Compound  Space group  System  Theory  Remark  Result
Zn2Lu  Imma, no. 74  r2SCAN structure, axes a < b < c  DFT-HSE06  -  ballistic conductance per area (across the (111) plane) 0.553 ×10¹⁵ S/m²
Si(100)-(2×1), with one Cl on each dimer atom  -  etch step Cl2(g) → Cl (held as an anion, near the surface but with no covalent bond to it) + Cl (on a further Si and a further Si), with the surface's Si-Si parted (the first reaction of Cl2 near the Si-Si back bond of (*Si)SiCl3; once the site has reacted with 2 Cl2; Ge in place of one of the site's Si neighbours), 1.18 nm² cell  rev-vdW-DF2//r²SCAN+rVV10  r2SCAN+rVV10 missed its lab check on barriers; a higher saddle may lie on the way; another bond may react more easily; includes the strain of a crowded layer  activation barrier (from the adsorbed state) 0.85 eV; transition-state energy (relative to the separated reactants) 0.67 eV; reverse barrier 0.22 eV; overall barrier (largest rise from any state to a later one) 0.85 eV
low-density amorphous InGaZnO4 (4.75 g/cm³)  -  Zn atom (bonded to 4 O; 2.99 Å from the defect) at interstitial H (charge +1; as a hydroxyl; nearest metals In at 2.6 Å, In at 2.6 Å, Zn at 2.8 Å, In at 2.8 Å and Zn at 3.0 Å)  DFT-r2SCAN  such values missed their lab check; a learned potential made the glass  quadrupole coupling C_Q of ⁶⁷Zn 24.1 MHz; field-gradient asymmetry η 0.52
α-cristobalite SiO2(101) with 4.9 single silanols per nm²  -  C atom (in C8H22HfN3; bonded to 3 H and C; one of 4 alike) of the adsorbed product of the step O-Hf(NEt2)3* + NH3 → O-Hf(NH2)(NEt2)2* + HNEt2 (earlier: Hf(NEt2)4 binds at O-H and loses NEt2 as HNEt2), coverage 0.61 per nm²  r²SCAN ΔSCF on r²SCAN+rVV10 geometries  its lab check passed, but had no case like this; the product may have lower forms  core-level C 1s binding energy (from the vacuum level of the adsorbate-free surface, calibrated to one measured line) 289.93 eV
bare Mo(110)  -  Mo(CO)6 adsorbed on a full inhibitor layer of (dimethylamino)trimethylsilane (bound by SiMe3(NMe2) → SiC5H14N* + ½ H2; 2.0 per nm²), 1.54 nm² cell  r²SCAN+rVV10  not checked against measurements; it binds more strongly between the inhibitors; its electronic state is in doubt  molecular adsorption energy (negative if bound) -0.33 eV
gas-phase dissociative electron attachment e⁻ + Sn(NEtMe)3 → Sn(NEtMe)2 + NEtMe⁻  -  -  r²SCAN-D4//ωB97X-D3(BJ)  not checked against measurements  thermochemical threshold energy at 0 K 0.26 eV
the reaction BH2OC(CH3)(CHC(CH3)(O))* → BHOC(CH3)(CHC(CH3)(O))* + H* on Ir(111)  -  -  RPBE//rev-vdW-DF2  the barrier may be far too high, as the path may not begin at the reactant's lowest pose; an earlier saddle may be higher  activation barrier from the adsorbed reactant 0.24 eV; energy of the transition state relative to the gas-phase reactant 0.15 eV
model native oxide of Cu: Cu2O(100), bridging OH coverage 5.6 per nm²  -  H2O adsorbed on a full inhibitor layer of bis(dimethylamino)dimethylsilane (bound by SiMe2(NMe2)2 + H* → SiC4H12N* + C2H7N; 1.4 per nm²), 1.43 nm² cell  HSE06-D3(BJ)//r²SCAN+rVV10  r2SCAN+rVV10 missed its lab check on layers' densities and losses  molecular adsorption energy (negative if bound) -0.53 eV
CF2 adsorbed on fluorinated rutile SnO2(110), with 4.7 terminal F and 4.7 bridging F per nm²  -  coverage 0.78 per nm², intact  rev-vdW-DF2//r²SCAN+rVV10  not checked against measurements; depends on the slab's thickness; at best metastable, as a reacted form is lower in r2SCAN+rVV10; a bond of the surface opens  adsorption energy (negative if bound) -0.69 eV
wurtzite AlN doped with Zr (6.25% of cation sites), charge-compensated by cation vacancies (2.08% of cation sites)  -  (0001) film at -1% biaxial strain, one quasi-random Al44Zr3N48 cell  DFT (LDA)  not checked against measurements  longitudinal sound speed along c at open circuit 10.18 km/s
C54-TiSi2  -  manganese–vacancy complex (Mn_Ti–V_Ti), in the lowest form on its migration path  DFT-r2SCAN  not checked against measurements  local moment on the solute 2.1 μB; change in the total moment from the defect 1.6 μB
decomposition of adsorbed SiIOCH(CH2N(CH3)2)(CH3) to adsorbed dmap and adsorbed SiI on the Ni/Si-terminated (111) surface of NiSi  -  dmap: 1-dimethylamino-2-propoxide  optB88-vdW//rev-vdW-DF2  not checked against measurements  reaction energy (each species adsorbed separately) -0.86 eV
monoclinic (P21/c) ZrO2 where Y and Sc occupy 6.25% and 6.25% of the cation sites and compensating vacancies occupy 3.12% of the O sites  -  stress-free, one quasi-random Zr28Y2Sc2O62 cell  DFT-PBEsol  not checked against measurements  shortest edge of the pseudocubic cell 5.165 Å; middle edge of the pseudocubic cell 5.199 Å; longest edge of the pseudocubic cell 5.310 Å
WSi2  I4/mmm  C11b structure, in tension along [110], other stresses relaxed  DFT-PBEsol  not checked against measurements; in r2SCAN an instability sets in before the peak  engineering tensile strain at the peak stress 22.5 %
a shorted capacitor of tetragonal (P4mm) BaTiO3 (001) between SrO-ended SrRuO3(001) electrodes  -  17 cation planes thick, ending in TiO2, cubic perovskite SrRuO3 strained to fit the film, abrupt single-domain model, with Hf in place of all the outermost cations at its top interface, polarized away from the top interface, planes counted from the interface that the polarization points away from  r²SCAN+rVV10  not checked against measurements  mean cation Bader charge in cation plane 1 2.58 e; mean cation Bader charge in cation plane 2 1.54 e; mean cation Bader charge in cation plane 3 2.30 e; mean cation Bader charge in cation plane 4 1.56 e; mean cation Bader charge in cation plane 5 2.30 e; mean cation Bader charge in cation plane 6 1.56 e
bare Ru(0001) surface  -  reaction Hf(NMe2)4 → C8H23HfN4* + H* (by C-H scission; Hf(NMe2)4 = tetrakis(dimethylamido)hafnium) at a full inhibitor layer of chlorotrimethylsilane (bound by SiMe3Cl → SiC3H8Cl* + ½ H2; 1.9 per nm²), less one molecule per cell,, 1.57 nm² cell  optB88-vdW//r²SCAN+rVV10  not checked against measurements; the inhibitors move aside, over an unknown barrier; the reference layer relaxed to a lower form  transition-state energy (relative to the separated reactants) -1.37 eV; activation barrier (from the adsorbed state) 0.43 eV; shift of the transition-state energy by the inhibitor (inhibited less uninhibited surface, each at its best site) 1.36 eV; reaction energy (from the separated reactants to the adsorbed products) -2.09 eV